When the band of the Si-H stretch of SiH3 bonded to Si (2 modes per cell) at the reacting site after the step Si2H6(g) → Si2H5* + H* (at two bonded surface atoms (bare Si and bare Si)) on otherwise hydrogen-terminated Si(110) surface (cell area 1.3 nm²) is calculated with r2SCAN+rVV10 (remark: the product may have lower forms), the bond length averaged over the stretching bonds is 1.486 angstrom and the longitudinal interatomic force constant (Cartesian IFC) of the bond is 16.6 eV/Å².
We ran r2SCAN+rVV10 on magnesium replacing gallium paired with oxygen replacing nitrogen at the 180-degree domain wall on (10-10) in wurtzite GaN (zigzag inversion domain boundary (IDB*), charge state q = 0, defect at fractional coordinates (0.333, 0.667, 0) and (0.333, 0.667, -0.5) of the non-polar parent cell, one defect per 99 Å² of wall, planar wall motion) (remark: not checked against measurements) and found that its energy barrier for the domain wall to step through the defect in the easier direction is 3.238 eV, its harder-direction activation barrier for a domain-wall step across the defect is 3.260 eV, its E$_{a}$ for domain-wall motion past the defect (overall, easy direction) is 3.529 eV, its overall energy barrier for the domain wall to pass the defect, harder direction is 3.918 eV and its intrinsic domain-wall motion barrier (no defect) for the same wall area is 3.439 eV.